DFT results

| compound | space group | case | functional | volume per atom [Å3/atom] |
|---|---|---|---|---|
| In<sub>5</sub>As<sub>4</sub>Sb | I-4m2 | - | PET-OMAD-S+D3(BJ) (machine-learned potential) | 28.5 |
| Ir<sub>4</sub>Cu<sub>3</sub> | R3 | at 10 gigapascals | SCAN+rVV10 | 12.3 |